Computed values

* Si in Fd-3m, vacancy-type Frank partial dislocation, Burgers vector 1/3⟨111⟩, line along ⟨110⟩, fault plane (111), core structure: 5/7 ring, with every atom fourfold, dipole array with cores 16 Å apart: r2SCAN meta-GGA (remark: not checked against measurements) core energy (core radius b) 0.796 eV/Å, line energy (core, elastic and stacking fault parts) 1.138 eV/Å, prelogarithmic elastic factor 0.439 eV/Å, excess volume per unit length 0.5 Å³/Å
* zinc selenide ZnSe in F-43m, pure-edge Lomer dislocation with b = a/2⟨110⟩, b = 1/2⟨110⟩, line direction ⟨110⟩, slip plane (001), lowest-energy core found, periodic dislocation dipole, core separation 19 Å: r2SCAN meta-GGA (remark: not checked against measurements; depends a little on where the elastic correction puts the line; the crystal between the cell's cores is strongly sheared) core energy (core radius b, mean of the Se and Zn cores) 0.442 eV/Å
* zinc telluride ZnTe in F-43m, 90-degree Shockley partial, Burgers vector 1/6⟨112⟩, line along ⟨110⟩, glide plane (111), core structure: glide set, unreconstructed, dipole array with cores 20 Å apart: r2SCAN meta-GGA (remark: not checked against measurements) core energy (core radius b, mean of the Te and Zn cores) 0.204 eV/Å, line energy (core, elastic and stacking fault parts, mean of the Te and Zn cores) 0.443 eV/Å, prelogarithmic elastic factor 0.110 eV/Å, excess volume per unit length (mean of the Te and Zn cores) 1.9 Å³/Å
* BAs in F-43m, 90° Shockley partial, Burgers vector 1/6⟨112⟩, line along ⟨110⟩, glide plane (111), core structure: glide set, with the single-period reconstruction, dipole array with cores 16 Å apart: r2SCAN meta-GGA (remark: not checked against measurements; the cell has little or no gap, so it may not be converged) core energy (core radius b, mean of the As and B cores) 0.302 eV/Å, line energy (core, elastic and stacking fault parts, mean of the As and B cores) 0.952 eV/Å